First-principles data

Formula  Method  Remark  Result  experiment
Mo (110) [Im-3m]/HfSiO4 (110) [I41/amd] interface  r2SCAN+rVV10 with HSE06 band edges  this method failed a lab check: a barrier's change between two metals on one substrate  Schottky barrier Φn 2.41 eV; Schottky barrier Φp 4.88 eV  -
P63/mmc Nb2GaC(0001) on R-3c Al2O3(0001)  r2SCAN+rVV10 with HSE06 band edges  this method failed a lab check: a barrier's change between two metals on one substrate  Schottky barrier Φn 3.74 eV; Schottky barrier Φp 4.45 eV  -
Au (100) [Fm-3m]/SnO (001) [P4/nmm] interface  r2SCAN+rVV10 with HSE06 band edges  this method failed a lab check: a barrier's change between two metals on one substrate  Schottky barrier Φn -0.233 eV; Schottky barrier Φp 0.475 eV  -
TaSi2 in contact with CdSe (10-10)  r2SCAN with HSE06 band edges  this method failed a lab check: a barrier's change between two contacts on one III–V crystal; this method failed a lab check: a barrier's change between two nitrides or other such compounds on Si or Ge  Schottky barrier Φn 0.0208 eV; Schottky barrier Φp 1.39 eV  -
ZrAl3 (101) [I4/mmm]/Zn2SnO4 (010) [Imma] [spinel (110)] interface  r2SCAN+rVV10 with HSE06 band edges  this method failed a lab check: a barrier's change between two metals on one substrate  Schottky barrier Φn -0.0787 eV; Schottky barrier Φp 2.89 eV  -
P4/mbm Mo3B2(110) on Fd-3m C(110), fit 2  r2SCAN+rVV10 with HSE06 band edges  this method failed a lab check: a barrier's change between two metals on one substrate  Schottky barrier Φn 4.11 eV; Schottky barrier Φp 1.20 eV  -
Pm-3m HoRh(110) on P42/mnm MgTa2O6(101)  r2SCAN+rVV10 with HSE06 band edges  this method failed a lab check: a barrier's change between two metals on one substrate; 4f levels left out  Schottky barrier Φn 0.327 eV; Schottky barrier Φp 4.12 eV  -
PtIn2 (111) [Fm-3m]/ZnSe (110) [F-43m] interface  r2SCAN+rVV10 with HSE06 band edges  this method failed a lab check: a barrier's change between two metals on one substrate  Schottky barrier Φn 1.14 eV; Schottky barrier Φp 1.20 eV  -
Sb on Si(110)  r2SCAN with HSE06 band edges  -  Schottky barrier Φn 0.450 eV; Schottky barrier Φp 0.669 eV  Sb on Si: Schottky barrier for electrons = 0.3 eV (100 to 200 K, n-type, polycrystalline contact, (111) and (100) faces, C-V), Schottky barrier for holes = 0.73 eV (p-type, polycrystalline contact)
Ti in contact with BeTe (110)  r2SCAN with HSE06 band edges  this method failed a lab check: a barrier's change between two contacts on one III–V crystal; this method failed a lab check: a barrier's change between two nitrides or other such compounds on Si or Ge  Schottky barrier Φn 1.36 eV; Schottky barrier Φp 1.05 eV  -
Fm-3m NbN(100) on Fm-3m MgO(100), fit 2  r2SCAN+rVV10 with HSE06 band edges  this method failed a lab check: a barrier's change between two metals on one substrate  Schottky barrier Φn 2.01 eV; Schottky barrier Φp 4.68 eV  -
P213 RhSi(110) on P42/mnm SnO2(100)  r2SCAN+rVV10 with HSE06 band edges  this method failed a lab check: a barrier's change between two metals on one substrate  Schottky barrier Φn -0.368 eV; Schottky barrier Φp 3.22 eV  -
Fe (110) [Im-3m]/ScF3 (110) [Pm-3m] interface  r2SCAN+rVV10 with HSE06 band edges  this method failed a lab check: a barrier's change between two metals on one substrate  Schottky barrier Φn 2.32 eV; Schottky barrier Φp 6.47 eV  -
TiN (100) [Fm-3m]/BaZnF4 (010) [Cmc21] interface  r2SCAN+rVV10 with HSE06 band edges  this method failed a lab check: a barrier's change between two metals on one substrate  Schottky barrier Φn 0.364 eV; Schottky barrier Φp 6.80 eV  -
Cmcm LaRh(111) on Fm-3m CaO(100)  r2SCAN+rVV10 with HSE06 band edges  this method failed a lab check: a barrier's change between two metals on one substrate  Schottky barrier Φn 1.82 eV; Schottky barrier Φp 3.49 eV  -
Cd (0001) [P63/mmc]/BP (110) [F-43m] interface  r2SCAN+rVV10 with HSE06 band edges  this method failed a lab check: a barrier's change between two metals on one substrate  Schottky barrier Φn 1.33 eV; Schottky barrier Φp 0.616 eV  -
Rh (001) on GeO2 (110) (rutile type)  r2SCAN+rVV10 with HSE06 band edges  -  Schottky barrier Φn 1.08 eV  -
TiRu (100) [Pm-3m]/ZnSb2O6 (100) [P42/mnm] interface  r2SCAN+rVV10 with HSE06 band edges  this method failed a lab check: a barrier's change between two metals on one substrate  Schottky barrier Φn -0.748 eV; Schottky barrier Φp 3.56 eV  -
ErSi in contact with ZnS (001)  r2SCAN with HSE06 band edges  this method failed a lab check: a barrier's change between two contacts on one III–V crystal; this method failed a lab check: a barrier's change between two nitrides or other such compounds on Si or Ge; 4f levels left out  Schottky barrier Φn 0.896 eV; Schottky barrier Φp 2.46 eV  -
IrO2 (100) [P42/mnm]/CaO (100) [Fm-3m] interface  r2SCAN+rVV10 with HSE06 band edges  this method failed a lab check: a barrier's change between two metals on one substrate  Schottky barrier Φn 4.43 eV; Schottky barrier Φp 0.883 eV  -
Fm-3m VN(100) on Fm-3m CaS(100)  r2SCAN+rVV10 with HSE06 band edges  this method failed a lab check: a barrier's change between two metals on one substrate  Schottky barrier Φn 1.00 eV; Schottky barrier Φp 2.39 eV  -
HoRh (100) [Pm-3m]/AlSb (110) [F-43m] interface  r2SCAN+rVV10 with HSE06 band edges  this method failed a lab check: a barrier's change between two metals on one substrate; 4f levels left out  Schottky barrier Φn 1.07 eV; Schottky barrier Φp 0.483 eV  -
Co2FeAl (110) [Fm-3m]/CaSnO3 (001) [Pnma] interface  r2SCAN+rVV10 with HSE06 band edges  this method failed a lab check: a barrier's change between two metals on one substrate  Schottky barrier Φn 0.207 eV; Schottky barrier Φp 4.00 eV  -
PtCoO2 (0001) [R-3m]/Al2O3 (0001) [R-3c] interface  r2SCAN+rVV10 with HSE06 band edges  this method failed a lab check: a barrier's change between two metals on one substrate  Schottky barrier Φn 3.27 eV; Schottky barrier Φp 4.92 eV  -